DFT-r2SCAN run on Rh5Ni in P4/mmm, (110) slab, 7.5 Å thick finished: surface energy = 2.67 J/m²
r²SCAN+D3(BJ)-ATM run on MgZn7SeTe7 in Pmm2 finished: mean electron mass = 0.13 electron masses
DFT-PBEsol run on La2AlSi in Pmc21, neutral missing Al atom (v_Al), cell size N_atoms = 32 finished: density of states within about 0.4 eV of the Fermi level = 0.960 states/eV per atom
vdW-DF-cx run on LaAuS2 in Pbcm, neutral Cu interstitial defect (Cu_i), cell size N_atoms = 32 finished: computed widest gap near the Fermi level = 1.226 eV, computed gap between filled and empty levels = 0.000 eV
DFT-r2SCAN run on BaRhO6I in P312, (11-20) slab, 7.9 Å thick finished: electron affinity = 4.45 eV
PET-OMat-S (machine-learned potential) run on Mo7Ag in P4/mmm, neutral missing Mo atom (v_Mo) (site 2 of 3), 32-atom simulation cell, Mo-rich chemical potentials finished: defect formation energy = 2.66 eV
DFT (LDA) run on Ba6Au2Al in Fmmm (remark: doubtful: it includes the strain energy of another functional's geometry) finished: energy of formation = -0.27 eV per atom
PET-OMat-S (machine-learned potential) run on Mg2Cu3P in P63/mmc, Ag dopant on a Mg site (Ag_Mg), substituted fraction x = 1/12 finished: substitution energy = 0.36 eV